First-principles data

| Formula | Space group | Method | Result |
|---|---|---|---|
| K3Ca2F7 | I4/mmm | PET-MAD-S 1.6 (machine-learned potential) | E_f -3.58 eV per atom |
| CrMn2Ni | Fm-3m | DFT (r2SCAN) | magnetization M 3.00 μB per atom |